Calculated properties

compound, case, method, result
gaseous SiMe2(NHMe), name: dimethyl(methylamido)silicon, ωB97X-D3(BJ), r(Si-C) (center to ligand) 1.881 angstrom; distance between Si and N 1.733 angstrom; angle C-Si-C 111 °; minimum C-Si-N angle 107 °; ∠(C–Si–N)_max 109 °
the first intermediate in the aqueous cleavage of the Si-C bond of Si(OH)F2-CH2SiH3 (a cluster model of SiC or SiCO) by HF2⁻, "3 further explicit waters, etchant at 1 mol/L, associative path; at this point: adduct", B3LYP-D4/C-PCM, Si–C_LG distance (LG: leaving group) 1.905 angstrom
transition state of the gas-phase reaction CoCp(CO)2 + SiCl(OSiH3)3 → CoCl(CO)2 + Si(OSiH3)3(cyclo[CHCHCHCHCH]), triplet path; second reactant: a molecular model of a chloride; surface modeled: silica, ωB97X-D3(BJ), length of the forming Si–C bond 2.28 angstrom; MBO(Si···C) for the bond being formed 0.42
the reactant complex of the gas-phase ligand exchange Si(CH3)3(N(CH3)2) + AlH3 → SiH(CH3)2(N(CH3)2) + AlH2(CH3), singlet, ωB97X-D3(BJ), Si–C separation for the bond that undergoes scission in the reaction 1.86 angstrom; Si-C Mayer bond order (bond broken by the reaction) 1.20; Al–H separation for the bond that undergoes scission in the reaction 1.61 angstrom; Al-H Mayer bond order (bond broken by the reaction) 0.94; separation of the silicon and hydrogen atoms between which the reaction forms a bond 3.28 angstrom; MBO(Si–H) for the bond formed during the reaction 0.00
gaseous Si(CH2tBu)(OMe)3, name: trimethoxy(neopentyl)silane, ωB97X-D3(BJ), r(Si-C) (center to ligand) 1.859 angstrom; smallest silicon–oxygen internuclear separation (central atom to ligand) 1.636 angstrom; longest Si(center)–O(ligand) distance 1.648 angstrom; minimum C-Si-O angle 108 °; ∠(C–Si–O)_max 116 °; min ∠O-Si-O 105 °
the first transition state in the aqueous cleavage of the Si-C bond of SiF3-CH(SiH3)2 (a cluster model of SiC or SiCO) by HF2⁻, "3 further explicit waters, etchant at 1 mol/L, associative path; at this point: Si-F forms", B3LYP-D4/C-PCM, Si–C_LG distance (LG: leaving group) 1.829 angstrom; imaginary-mode frequency ν_i (magnitude) 128 1/cm; length of the forming Si–F bond 2.389 angstrom; angle of the bond being formed to the leaving-group bond 84 °
transition state of the gas-phase insertion Si(CH3)3(N(CH3)2) + SiCl2 → CH3N(CH3)Si(CH3)2SiCl2CH3, S = 0 pathway, ωB97X-D3(BJ), bond-breaking Si···C distance 2.24 angstrom; Mayer bond index of the breaking Si···C bond 0.47; forming Si–Si bond length 2.45 angstrom; MBO of the forming Si–Si bond 0.65; length of the forming Si–C bond 2.12 angstrom; MBO(Si···C) for the bond being formed 0.69
the first transition state in the aqueous cleavage of the Si-C bond of Si(OH)3-CH2SiH3 (a cluster model of SiC or SiCO) by HF, "no further explicit waters, etchant at 1 mol/L, associative path; at this point: Si-F forms and H transfer", B3LYP-D4/C-PCM, Si–C_LG distance (LG: leaving group) 1.837 angstrom; imaginary-mode frequency ν_i (magnitude) 316 1/cm; length of the forming Si–F bond 2.231 angstrom; angle of the bond being formed to the leaving-group bond 86 °
first intermediate in the aqueous cleavage of the Si-C bond of SiF3-CH3 (a cluster model of a low-k organosilicate) by NH2O⁻, "3 further explicit waters, etchant at 1 mol/L, associative path; at this point: adduct", B3LYP-D4/C-PCM, Si–C_LG distance (LG: leaving group) 1.867 angstrom; interatomic distance between Si and O in the new bond 1.667 angstrom; angle between the newly formed bond and the leaving-group bond 123 °
first transition state in the aqueous cleavage of the Si-C bond of SiF3-CH3 (a cluster model of a low-k organosilicate) by water (helped by NH3), "3 further explicit waters, etchant at 1 mol/L, associative path; at this point: Si-O forms and H transfer", B3LYP-D4/C-PCM, Si–C_LG distance (LG: leaving group) 1.819 angstrom; imaginary-mode frequency ν_i (magnitude) 47 1/cm; length of the forming Si–O bond 2.960 angstrom; angle of the bond being formed to the leaving-group bond 80 °
second intermediate in the aqueous cleavage of the Si-C bond of Si(NH2)3-CH2SiH3 (a cluster model of SiCN) by water, "3 further explicit waters, in pure water, associative path; at this point: adduct", B3LYP-D4/C-PCM, Si–C_LG distance (LG: leaving group) 1.965 angstrom
exit-channel complex of the gas-phase Al(CH3)2Cl + SiH2Cl2 → AlH(CH3)Cl + SiHCl2CH3 ligand exchange, spin multiplicity 1, ωB97X-D3(BJ), separation of the silicon and carbon atoms between which the reaction forms a bond 1.84 angstrom; MBO(Si–C) for the bond formed during the reaction 1.18